ScZr2Si in I-4m2
functional: DFT-r2SCAN
resistivity times mean free path, ρλ (in the basal plane): 11.53 10⁻¹⁶ Ω m²
resistivity times mean free path, ρλ (along c): 24.03 10⁻¹⁶ Ω m²

tetragonal ordered In0.5Al0.5N in I-42d, No. 122, -0.5% uniaxial deformation along [001]
functional: BEEF-vdW
volume: 13.1 Å³/atom

trigonal LaAlSn2 in P-3m1, No. 164
functional: DFT-r2SCAN
density of states within about 0.2 eV of the Fermi level: 0.500 states/eV per atom

trigonal Cs2AgRhCl6 in P-3m1, No. 164, under biaxial strain of +2% in the (10-10) plane
functional: DFT-HSE06
theoretical band gap: 2.62 eV

hexagonal LaPt2Zn3 in P6/mmm, No. 191, fixed SrPt2Zn3 cell
functional: r2SCAN+D3(BJ)
density of states within about 0.2 eV of the Fermi level: 0.430 states/eV per atom

tetragonal Sc2PdCu in P4/mmm, No. 123
functional: DFT-PBEsol
volume: 17.0 Å³/atom

trigonal ReNb2S2Se4 in P3m1, No. 156
functional: DFT-PBEsol
remark: doubtful: it includes the strain energy of another functional's geometry
formation energy: -0.61 eV/atom

InAl5As3P3 in P3m1, -1% biaxial strain in the (0001) plane
functional: GFN1-xTB (tight binding)
volume: 22.1 Å³/atom

orthorhombic WNi in Pmma, No. 51
functional: DFT (LDA)
density of states within about 0.2 eV of the Fermi level: 0.813 states/eV per atom
mean Fermi velocity: 3.552 10⁵ m/s

tetragonal ScZr2HgN in P4/mmm, No. 123
functional: DFT-HSE06
volume: 17.6 Å³/atom

tetragonal BaCoCu2O4 in P4/mmm, No. 123
functional: CHGNet 0.3.0 (machine-learned potential)
remark: without LO-TO splitting
highest zone-center phonon frequency: 545 cm-1

rhombohedral BeHg4SSe4 in R3m, No. 160
functional: DFT-r2SCAN
density: 7.335 g/cm³
mean distance to the nearest neighbour: 2.494 Å
lattice constant a: 4.171 Å
lattice constant c: 52.25 Å
mean distance from the Hg site to its 4 nearest neighbours: 2.624 Å